hexagonal manganese telluride
functional: r²SCAN
bulk modulus: 54 GPa
observed: bulk modulus 54 GPa

NaAgC5O5·2H2O (Pbcm)
functional: r²SCAN+rVV10
mean Bader charge (Na): 0.89 e
mean Bader charge (Ag): 0.68 e
mean Bader charge (H): 0.63 e
mean Bader charge (C): 0.89 e
mean Bader charge (O): -1.22 e

Sr2GeSe2S2 (P21/m)
functional: r²SCAN+rVV10
hole mass (along b): 0.33 m_e
hole mass (at 5° from the normal to the ab plane): 1.4 m_e
hole mass (at 5° from a): 1.6 m_e

BaAu2Zn (Pnma)
functional: r²SCAN
colour CIELAB (L*): 78
colour CIELAB (a*): 4
colour CIELAB (b*): 0.00
colour CIELAB (C*): 4

KCdTiCl6 (C2/c)
functional: r²SCAN+U+rVV10
electron density of states mass: 21 m_e
effective density of conduction states at 300 K: 2.4e+21 per cm³
distance to the next conduction band of its spin: 0.00 eV
hole density of states mass: 18 m_e
effective density of valence states at 300 K: 1.9e+21 per cm³
distance to the next valence band of its spin: 0.00 eV

Ni6GeTe2 (I4mm)
functional: r²SCAN
formation energy: -0.17 eV/atom

HgRu4Sc5 (P4/mmm)
functional: r²SCAN
nearest neighbours (Sc–Ru): 2.70 Å
nearest neighbours (Sc–Hg): 3.07 Å

NpPaNaSe4 (Imma)
functional: r²SCAN+rVV10
other spins edge below the valence band top: 1.90 eV
other spins edge above the conduction band bottom: 0.46 eV

C12H8CdN2O5 (P-1)
functional: r²SCAN+rVV10
bulk over shear modulus: 2.59
longitudinal sound speed: 4.67 km/s
transverse sound speed: 2.36 km/s
mean sound speed: 2.65 km/s
Debye temperature: 369 K
minimum lattice thermal conductivity: 1.1 W/(m K)

ThCs2Br5Cl (I4mm)
functional: r²SCAN+rVV10
formation energy: -2.16 eV/atom

SnGa4In2 (Cmmm)
functional: r²SCAN
resistivity times mean free path along worst axis: 11.0 ×10⁻¹⁶ Ω m²

Bi12VO20 (I23)
functional: r²SCAN+U
net magnetic moment: 0.00 μB/atom

NaClF4 (I-4m2)
functional: r²SCAN
mean electron effective mass: 2.10 m_e

CaBa2Po3 (P-3m1)
functional: r²SCAN+rVV10
formation energy: -1.77 eV/atom

Ga2GeBi (I-42d)
functional: r²SCAN+rVV10
nearest neighbours (Ga–Ge): 2.45 Å
nearest neighbours (Ga–Bi): 2.75 Å

Cu5Ir (C2/m)
functional: r²SCAN
formation energy: 0.05 eV/atom